Computed values

We ran PBEsol on r2SCAN+rVV10 geometries on a freestanding (001)-oriented ZrO$_{2}$ thin film 6 cation layers thick, cut from the ferroelectric orthorhombic Pca2_1 phase (polar axis c, 1×2 cell, with 2 × (OH⁻ added on the positive face and H⁺ added on the negative face), doped with 1 Nb for Zr and 1 N for O per 53 Å² cell, dopants in the middle layers) (remark: not checked against measurements) and found that its Nb incorporation energy from monoclinic NbON with monoclinic ZrO$_{2}$ formed is 0.534 eV per Nb.